## Ba4Pd (P2/m)
r2SCAN+rVV10 results
elastic constant (C46): 0.3 GPa

## Cu2CdMnS4 (I-42m)
DFT (r2SCAN) results
magnetisation: 0.22 T
spin polarisation at Fermi level: 100 %

## BaLaCuTe3 (Pnma)
r2SCAN+rVV10 shifted to the HSE06 gap results
calculated onset above band gap: 0.54 eV
onset of direct absorption at 10 per μm: 2.90 eV
direct absorption at 589 nm: 2.6 per μm
efficiency of an ideal solar cell 0.5 μm thick by direct absorption: 16.4 %

## PaIrSn (F-43m)
DFT (r2SCAN) results
electron density of states mass: 1.6 m_e
effective density of conduction states at 300 K: 5.2e+19 per cm³
distance to the next conduction band: 0.42 eV
hole mass: 0.97 m_e
hole density of states mass: 4.7 m_e
effective density of valence states at 300 K: 2.5e+20 per cm³

## SrFe2O4 (P2_1/c)
r2SCAN+U shifted to the HSE06 gap results
refractive index at long wavelengths: 1.94
electronic permittivity: 3.75
refractive index at 589 nm: 2.00
birefringence at long wavelengths: 0.015
birefringence at 589 nm: 0.015
Abbe number: 21

## CaRuRh2Ga4 (R-3m)
DFT (r2SCAN) results
resistivity times mean free path along worst axis: 85.1 ×10⁻¹⁶ Ω m²

## Cs2BaHgBr6 (P2_1/c)
r2SCAN+rVV10 results
mean Bader charge (Cs): 0.86 e
mean Bader charge (Ba): 1.54 e
mean Bader charge (Hg): 0.82 e
mean Bader charge (Br): -0.68 e

## Ba3SrP2N6 (P-3m1)
DFT (r2SCAN) results
formation energy: -1.1 eV per atom

## V5GaGe2 (I4/mcm)
DFT (r2SCAN) results
log moment slope with log volume: 5.03
hydrostatic bulk modulus: 140 GPa

## Mn3Al4Si2 (C2)
DFT (r2SCAN) results
elastic constant (C46): 3.2 GPa

## Sc2O2S (P-3m1)
DFT (r2SCAN) results
formation energy: -3.3 eV per atom
experimental value: Sc2O2S (hexagonal, P63/mmc): formation enthalpy -1828 kJ/mol (298 K)

## C19H30I2N5Rh (P1)
r2SCAN+rVV10 results
energy above hull: 148 meV/atom
cohesive energy: 4.48 eV/atom
density: 2.04 g/cm³
formation energy with spin-orbit coupling: -0.106 eV/atom

## MnPdAs (Pm)
DFT (r2SCAN) results
volume: 16 Å³ per atom

## Ti2NbTe (P4/mmm)
DFT (r2SCAN) results
mean interband ε2 from 800 to 2500 nm: 39

## LiSr2Nb3O10 (C2)
DFT (r2SCAN) results
hole mass (along a): 2.5 m_e
hole mass (along b): 2.5 m_e

## Ca6Pt2In (Immm)
DFT (r2SCAN) results
formation energy: -0.7 eV per atom

## Sr2GaSi2 (C2/m)
DFT (r2SCAN) results
colour CIELAB (L*): 69
colour CIELAB (a*): -2
colour CIELAB (b*): -2
colour CIELAB (C*): 2

## Cs2NaCoF6 (C2/m)
hybrid DFT (HSE06) results
calculated least direct gap: 4.06 eV

## BaRhIrGe2 (I-4m2)
DFT (r2SCAN) results
field gradient Vzz (Ge): 3.39 ×10²¹ V/m²
field gradient's asymmetry (Ge): 0.64
quadrupole coupling size (Ge): 16.1 MHz
highest NQR line (Ge): 2.59 MHz

## La8Y2Mg (C2/m)
DFT (r2SCAN) results
states at the Fermi level: 1.34 per eV per atom

## Y3ScAl8 (R3m)
DFT (r2SCAN) results
states at the Fermi level per eV per atom of its element (Y 4d): 0.95
states at the Fermi level per eV per atom of its element (Sc 3d): 1.09
states at the Fermi level per eV per atom of its element (Al 3p): 0.27

## LaBi3Cr4O12 (Pm)
hybrid DFT (HSE06) results
sizes of the largest moments within atomic spheres (Cr): 2.43 μB

## LiBaSbS3 (Pbam), Mössbauer hyperfine parameters of 121Sb
r2SCAN+rVV10 results
mean isomer shift against InSb: -3.06 mm/s

## HfCu8In3 (R3m)
DFT (r2SCAN) results
mean Bader basin volume (Hf): 14.4 Å³
mean Bader basin volume (Cu): 13.2 Å³
mean Bader basin volume (In): 18.0 Å³